Simulation summary

At the HSE06 level, RhIrBaO6 (P312) (remark: doubtful) shows a calculated E_gap of 0.3 eV. At the HSE12 level, La4NbAs2Te (P2/m) shows a calculated E_gap of 0.0 eV. At the PBEsol level, CaTiH4 (R-3m) (on the lattice of SrTiH4) shows a bulk modulus B of 51 GPa. At the SevenNet-0 (machine-learned potential) level, LuY3La2O9 (P3m1) (remark: without LO-TO splitting) shows a maximum zone-center phonon frequency (no LO-TO splitting) of 546 cm^-1. At the vdW-DF2 level, SnAuCu (R-3m) (remark: doubtful: it includes the strain energy of another functional's geometry) shows a ΔH_f of 0.3 eV/atom. According to GW (G0W0@r2SCAN), C5OsSe5 (C2/c) has a calculated E_gap of 2.1 eV. According to MS-B86bl, Ag8CuBi3 (P3m1) has a mean atomic volume of 21 Å³/atom. According to HISS+SOC, orthorhombic TiBaO3 (+5.4% shear strain between [001] and [010]) has a calculated E_gap of 4.2 eV. Experiment gives TiBaO3 (P4mm) a band gap of 3.3 eV (n-type). At the DD-RSH-CAM level, K3AsP2 (C2/c) shows a calculated min. direct gap of 1.581 eV. According to r²SCAN, CdZnSbN3 (Cm) (remark: doubtful: the gap is so narrow that the bands may be inverted) has an orientationally averaged effective hole mass (harmonic average) of 0.183 mₑ. According to HSE06, PbTi2SnO6 (Amm2) (-0.5% uniaxial strain along [100]) (remark: doubtful) has an average electron effective mass of 1.27 mₑ. According to HSE06, PtSi2 (Pnnm) has a calculated E_gap of 0.0 eV.